Calculated properties

Q: What does r²SCAN+rVV10 give for the clean (110) surface of rutile-phase TiO2 following HCl adsorption to a coverage of 5.2 molecules/nm² (lateral cell area of 1.15 nm²) (remark: a rebuilt layer, which a real surface needn't reach; from a provisional projection; sensitive to the slab's thickness)?
A: The mean Cl-Ti ICOHP (added Cl bonded to 1 Ti) is -3.58 eV and the mean Cl-Ti bond order ICOBI (added Cl bonded to 1 Ti) is 0.70.